DFT results

[SevenNet-l3i5 (machine-learned potential)] tetragonal Sc₃HfCu₂ [P4mm]: compression modulus = 69 GPa
[PBEsol] BaAs2P [C2/m]: compression modulus = 43 GPa
[PET-MAD-S 1.6+D3(BJ) (machine-learned potential)] tetragonal Fr₄HfTe₄ [I4̄2m]: compression modulus = 12 GPa
[HSE06] monoclinic Cs₃Tl₂GaO₆ [C2/m]: compression modulus = 90 GPa
[r2SCAN] TaNbAu4 [Cmmm]: compression modulus = 203 GPa
[MACE-MPA-0 (machine-learned potential)] Y3GaSe6 [Cmc21]: compression modulus = 49 GPa
[HISS+SOC] BaLaNO [Pmc21]: compression modulus = 50 GPa
[PET-MAD-S 1.6 (machine-learned potential)] monoclinic K₂N₂Cl [C2/m]: compression modulus = 19 GPa
[SevenNet-l3i5 (machine-learned potential)] HfAuN [R-3m]: compression modulus = 139 GPa
[r2SCAN] monoclinic PdPt₅B₄ [C2]: compression modulus = 242 GPa
[PET-MAD-S 1.6 (machine-learned potential)] tetragonal Ca₂SF₂ [I4/mmm]: compression modulus = 67 GPa
[r2SCAN] orthorhombic ZrRuCoAl [Imm2]: compression modulus = 193 GPa